Calculated properties

[r2SCAN meta-GGA] LaIr3Ga2 [P6/mmm]: electronic density of states at the Fermi level N(EF) = 0.56 per eV per atom
[r2SCAN meta-GGA] PbV4Se8 [C2/m, No. 12]: electronic density of states at the Fermi level N(EF) = 0.37 per eV per atom
[r2SCAN meta-GGA] Ca2Cu7Al12 [P-3, No. 147]: electronic density of states at the Fermi level N(EF) = 0.30 per eV per atom
[r2SCAN+rVV10] CaZrBi2 [R-3m]: electronic density of states at the Fermi level N(EF) = 0.21 per eV per atom
[r2SCAN meta-GGA] Zr5Pb3Sn [P63/mcm, No. 193]: electronic density of states at the Fermi level N(EF) = 0.49 per eV per atom
[r2SCAN meta-GGA] Co2CuAl3 [P4/mmm]: electronic density of states at the Fermi level N(EF) = 0.24 per eV per atom
[r2SCAN meta-GGA] Ca2Pd5Sn3 [Cmc21, No. 36]: electronic density of states at the Fermi level N(EF) = 0.37 per eV per atom
[r2SCAN meta-GGA] SrPd2Pt [R-3m]: electronic density of states at the Fermi level N(EF) = 0.76 per eV per atom
[r2SCAN+rVV10] Y2SnSe [R-3m, No. 166]: electronic density of states at the Fermi level N(EF) = 0.24 per eV per atom
[r2SCAN meta-GGA] Ba8In2Ge [C2/m, No. 12]: electronic density of states at the Fermi level N(EF) = 0.36 per eV per atom
[r2SCAN meta-GGA] ZrNi4Zn [F-43m, No. 216]: electronic density of states at the Fermi level N(EF) = 0.57 per eV per atom
[r2SCAN meta-GGA] Zr3O2 [R-3c, No. 167]: electronic density of states at the Fermi level N(EF) = 0.16 per eV per atom
[r2SCAN meta-GGA] Mo4Cr2Al3C3 [C2/c]: electronic density of states at the Fermi level N(EF) = 0.42 per eV per atom
[r2SCAN meta-GGA] NbPd3Al2 [P4/mmm, No. 123]: electronic density of states at the Fermi level N(EF) = 0.60 per eV per atom
[r2SCAN meta-GGA] LaSc3Zn2 [P4/mmm, No. 123]: electronic density of states at the Fermi level N(EF) = 0.70 per eV per atom
[r2SCAN meta-GGA] Sr2AgO2F2 [I4/mmm, No. 139]: electronic density of states at the Fermi level N(EF) = 0.077 per eV per atom